Computed values

We ran LDA on Ga substituting for Ge (next to 3 Ge and 1 Si) in Ge5SiC2 (P3m1) (1 in 20) and found that its DOS near EF (about ±0.4 eV) is 0.142 states/eV per atom.

We ran PBEsol on a neutral Mg vacancy (next to 3 In and 9 Mg) in Mg5In (P-62m) (36-atom cell) and found that its DOS near EF (about ±0.4 eV) is 0.368 states/eV per atom.

When Sb at the Sn position in TaSnSe4 (P-3m1, #164) (1 in 4) is calculated with LDA, the DOS near EF (about ±0.4 eV) is 0.396 states/eV per atom.

We ran r2SCAN+rVV10 on RuBr3 (P63/mcm, #193) (remark: doubtful) and found that its DOS near EF (about ±0.4 eV) is 0.569 states/eV per atom.

When SrPd2As2 (I4/mmm, #139) is calculated with WC, the DOS near EF (about ±0.4 eV) is 0.416 states/eV per atom.

When TaNb4N5 (Amm2) is calculated with LDA, the DOS near EF (about ±0.4 eV) is 0.147 states/eV per atom.

We ran PBE on YMn6Sn2Si2Ge2 (P6/mmm, #191) and found that its DOS near EF (about ±0.4 eV) is 0.560 states/eV per atom, its spin polarization ratio near the Fermi energy is 1.12 %, its maximum local spin moment is 2.120 μB and its energy relative to the composition-weighted average of YMn6Sn4Ge2 and YMn6Si4Ge2 in their P6/mmm forms is 66.13 meV/atom.

When WMoN2 (Imm2, #44) is calculated with r2SCAN, the DOS near EF (about ±0.4 eV) is 0.534 states/eV per atom.

When Pt4Au (C2/m, #12) is calculated with PBEsol (remark: doubtful), the DOS near EF (about ±0.4 eV) is 1.215 states/eV per atom.

We ran PBEsol on a neutral Hf vacancy defect in HfPtSi2 (Pmn21, #31) (32-atom cell) and found that its DOS near EF (about ±0.4 eV) is 0.348 states/eV per atom.

We ran PBEsol on Fe9Co7 (Pm-3m) and found that its DOS near EF (about ±0.4 eV) is 0.692 states/eV per atom, its spin polarization ratio near the Fermi energy is -44.71 % and its maximum local spin moment is 2.675 μB.

When Ag2FeNi3O8 (R-3m, #166) is calculated with PBEsol (remark: doubtful), the DOS near EF (about ±0.4 eV) is 0.512 states/eV per atom and the spin polarization ratio near the Fermi energy is -46.46 %.

When Nb at the W position in C11b WSi2 (under +2% of biaxial strain in the (001) plane, 1 in 9) is calculated with PBE, the DOS near EF (about ±0.4 eV) is 0.176 states/eV per atom.

We ran WC on Hf substituting for La in CaCu5-type LaCu5 (P6/mmm) (25% Hf) and found that its DOS near EF (about ±0.4 eV) is 0.602 states/eV per atom.

We ran AM05 on Si4C3Ge (P-43m) (remark: doubtful) and found that its DOS near EF (about ±0.4 eV) is 0.131 states/eV per atom.

We ran PBE+D3(BJ) on NbWTe4 (Pmn21) and found that its DOS near EF (about ±0.4 eV) is 0.371 states/eV per atom.

We ran PBE on a neutral O interstitial in Ag3O4 (P21/c) (28-atom cell) and found that its DOS near EF (about ±0.4 eV) is 0.369 states/eV per atom.

We ran PBE+D3(BJ) on a neutral Ca vacancy in 3R-CaSi2 (R-3m) (48-atom cell) (remark: doubtful: the average over energy may be far from the value at the Fermi level itself, and can even change the other way) and found that its DOS near EF (about ±0.4 eV) is 0.171 states/eV per atom.

We ran PBEsol on Pt at the Ni position in Co2NiSi6 (I4/mmm, #139) (1 in 5) and found that its DOS near EF (about ±0.4 eV) is 0.256 states/eV per atom.

When LiLaIn6 (P4/mmm) is calculated with PBE, the DOS near EF (about ±0.4 eV) is 0.442 states/eV per atom.

We ran LDA on a neutral Nb vacancy defect (next to 3 S and 3 Se) in Nb2S3Se (P3m1, #156) (24-atom cell) and found that its DOS near EF (about ±0.4 eV) is 0.569 states/eV per atom.

When Ge at the Sb position (5-fold site) in LaPd2Sb2 (P4/nmm, #129) (25% Ge) is calculated with r2SCAN+rVV10, the DOS near EF (about ±0.4 eV) is 0.433 states/eV per atom.

We ran PBEsol on Si substituting for B (site 6 of 6) in B2NAs (Pm) (16.7% Si) and found that its DOS near EF (about ±0.4 eV) is 0.169 states/eV per atom.

We ran r2SCAN on the (10-10) face of hexagonal close-packed Pd (14.1 Å film) and found that its DOS near EF (about ±0.4 eV) is 1.486 states/eV per atom.